Computed values

optB86b-vdW run on Pb2HgSe3 (P-3m1) (remark: doubtful: it includes the strain energy of another functional's geometry) finished: ΔHf = -0.18 eV atom⁻¹
PBEsol run on GeSi9 (Cm) finished: ΔHf = 0.00 eV atom⁻¹
PBEsol run on BaFe₂TiO₆ (R3) finished: ΔHf = -2.16 eV atom⁻¹
PBE run on Co4NiSi10 (R-3m) finished: ΔHf = -0.46 eV atom⁻¹
LDA run on GeO₂ (Fm-3m) (remark: doubtful: it includes the strain energy of another functional's geometry) finished: ΔHf = -1.37 eV atom⁻¹ [lab value: GeO2 (phase not stated): formation enthalpy = -538 kJ/mol (298 K)]
PBEsol run on Li₃Mn₂Zn₃ (P4mm) (remark: doubtful: it includes the strain energy of another functional's geometry) finished: ΔHf = 0.19 eV atom⁻¹
MACE-MPA-0 (machine-learned potential) run on MoGePt (I4mm) (remark: doubtful: it relaxed to a cell whose proportions differ from the given one's by over 8%) finished: ΔHf = -0.09 eV atom⁻¹
PBEsol run on GaAlO₃ (Cm) finished: ΔHf = -2.53 eV atom⁻¹
LDA run on CdZn₆Se₃Te₄ (R3m) (remark: doubtful: it includes the strain energy of another functional's geometry) finished: ΔHf = -0.47 eV atom⁻¹
PBEsol run on Mg6SeTe5 (P3m1) finished: ΔHf = -0.87 eV atom⁻¹
LAK run on Y2AlInN4 (R3m) (remark: doubtful: it includes the strain energy of another functional's geometry) finished: ΔHf = -1.08 eV atom⁻¹
SevenNet-l3i5+D3(BJ) (machine-learned potential) run on ordered ZrGe₀.₅Si₀.₅O₄ (I-4) finished: ΔHf = -2.84 eV atom⁻¹
SCAN run on Al₃PAsSb (P3m1) finished: ΔHf = -0.45 eV atom⁻¹
r2SCAN+rVV10 run on ordered Ta₀.₅Nb₀.₅WS₂Se₂ (P-6m2) finished: ΔHf = -0.95 eV atom⁻¹
PBE run on ZrMo₃Fe₃Sn₆ (Cmm2) finished: ΔHf = -0.02 eV atom⁻¹
r2SCAN run on GePbCSn (P3m1) finished: ΔHf = 0.69 eV atom⁻¹
PBE run on NiCo₂S₄ (C2/m) finished: ΔHf = -0.37 eV atom⁻¹
MACE-MPA-0 (machine-learned potential) run on ordered ZnSn₀.₅Ge₀.₅O₃ (R3) finished: ΔHf = -1.67 eV atom⁻¹
PBE run on PbB₂GeO₆ (R-3) (remark: doubtful: it includes the strain energy of another functional's geometry) finished: ΔHf = -1.92 eV atom⁻¹
MS2 run on Sc₂Se₂Te (R3m) (remark: doubtful: it includes the strain energy of another functional's geometry) finished: ΔHf = -1.57 eV atom⁻¹
PBE run on KInTe₂ (I4/mcm) finished: ΔHf = -0.71 eV atom⁻¹
LDA run on ordered InTe₀.₅S₀.₅ (R-3m) finished: ΔHf = -0.44 eV atom⁻¹
PET-MAD-S 1.6 (machine-learned potential) run on ordered In₀.₃₇₅Ga₀.₂₅Al₀.₃₇₅N (P3m1) finished: ΔHf = -0.73 eV atom⁻¹
PBEsol run on Cs₄HfSnCl₁₂ (R-3m) finished: ΔHf = -1.86 eV atom⁻¹
MACE-MPA-0 (machine-learned potential) run on ordered Mg₁.₅Zn₀.₅SiO₄ (R-3m) finished: ΔHf = -2.69 eV atom⁻¹
PET-OMat-S (machine-learned potential) run on IrCuAl₂ (P4/mmm) finished: ΔHf = -0.57 eV atom⁻¹
PBEsol run on Zr₃Ge₃N₈ (R3) finished: ΔHf = -0.74 eV atom⁻¹
r2SCAN run on LaScP (I4/mmm) (remark: doubtful: it includes the strain energy of another functional's geometry) finished: ΔHf = -1.17 eV atom⁻¹
PBE+D3(BJ) run on W3MoTe8 (Pm) finished: ΔHf = -0.14 eV atom⁻¹
LDA run on Ba₃Ga₃Si₂VO₁₄ (P321) finished: ΔHf = -2.90 eV atom⁻¹
LDA run on ordered In₀.₅GaAl₀.₅O₃ (R3) (remark: doubtful: it includes the strain energy of another functional's geometry) finished: ΔHf = -2.33 eV atom⁻¹
PBEsol run on Rb2K3Cl5 (C2/m) finished: ΔHf = -1.95 eV atom⁻¹